crystal & system & functional & remark & ΔG(lower → upper point) at T = 25 °C using the barrier-determining pair from ωB97M-V [kJ/mol] \\
\hline
HF$_2$⁻-mediated In–O bond scission in the In$_2$O$_3$ model cluster In(OH)F(H$_2$O)-OIn(OH)$_2$(H$_2$O) in water & 1 M etchant, 3 more waters treated explicitly, bond from the metal to the incoming group forms first & B3LYP-D4/C-PCM & this method missed its lab check; the metal has fewer neighbors than in many solids, so may react far more easily than its film; the metal may hold too few waters; ωB97M-V's barriers on metals are below measured ones; forms with a further bridge, which can be much lower, were left out & 41.1 \\
acid-promoted Si-O bond cleavage of Si(CH$_2$CH$_2$CF$_3$)(OH)$_2$-OSiH$_3$ by H$_3$O⁺ in aqueous solution, a cluster model for low-k dielectrics and silane monolayers & 3 additional explicit H₂O, etchant at 1 mol L⁻¹, associative reaction path & B3LYP-D4/C-PCM & this method missed its lab check; probably too high, as the hydronium must stay beside the bond & 107.4 \\
aqueous reaction of H$_3$PO$_4$ with B(OH)$_2$-OSi(OH)$_3$ (a model cluster for borosilicate glass) that breaks the B–O bond & no further explicit solvent waters, etchant at 1 M, associative pathway & B3LYP-D4/C-PCM & this method missed its lab check & 52.9 \\
the aqueous cleavage of the Ge-Si bond of GeH2(SiH3)-SiH3 (a cluster model of SiGe) by water & 6 further explicit waters, in pure water, direct path with no adduct & B3LYP-D4/C-PCM & this method missed its lab check; rough, as its top isn't a saddle; ωB97M-V's barriers for Ge and SiGe are far above those from measured etch rates & 194.9 \\